Simulation summary

compound	symmetry	theory	result
Y4N2S3	C2/m	r2SCAN	rms displacement of S along the a axis at 298 K 0.081 angstrom; rms displacement of S along the b axis at 298 K 0.075 angstrom; √⟨u_c²⟩ of S at 298 K 0.084 angstrom
wurtzite beryllium telluride	-	r2SCAN	√⟨u_c²⟩ of Be at 298 K 0.098 angstrom; √⟨u_⊥c²⟩ of Be at 298 K 0.099 angstrom; √⟨u_c²⟩ of Te at 298 K 0.079 angstrom; √⟨u_⊥c²⟩ of Te at 298 K 0.083 angstrom